Computed values

Calculations on the reaction triazole → C2H2N3* + H* (by N-H scission, with the H going to the surface's N; triazole = 1,2,4-triazole) on TiN(100) (clean surface) (lateral cell area: 1.16 nm²) with r2SCAN+rVV10 yield a transition-state Bader charge of the reacting Ti atom of 1.91 e and a transition-state Bader charge of the reacting H atom of 0.51 e.
Calculations on the reaction Mo(cht)(CO)3 → C10H7MoO3* + H* (by C-H scission; Mo(cht)(CO)3 = tricarbonyl(cycloheptatriene)molybdenum) on clean C54-TiSi₂(001) surface (lateral cell area: 1.57 nm²) with r2SCAN+rVV10 (remark: other bonds change too; the slab has a lower form) yield a transition-state Bader charge of the reacting Ti atom of 1.36 e, a transition-state Bader charge of the reacting C atom of -0.41 e and a transition-state Bader charge of the reacting H atom of -0.20 e.
Calculations on the reaction BuSH → SBu* + H* (by S-H scission; BuSH = butanethiol) on amorphous TiO₂ with 4.1 OH/nm² (lateral cell area: 1.46 nm²) with r2SCAN+rVV10 (remark: one patch of a glass that a learned potential made) yield a transition-state Bader charge of the reacting Ti atom of 2.30 e, a transition-state Bader charge of the reacting O atom of -1.19 e, a transition-state Bader charge of the reacting S atom of -0.45 e and a transition-state Bader charge of the reacting H atom of 0.49 e.